Simulation summary

Cd$_4$MgS$_3$Te$_2$ in R3m, no. 160 / SevenNet-0+D3(BJ) (machine-learned potential) / lowest zone-center optical phonon frequency (negative if imaginary): 17.88 cm^-1
Pb2HgZnTe4 in Pmm2 / PBEsol / lowest zone-center optical phonon frequency (negative if imaginary): 11.35 cm^-1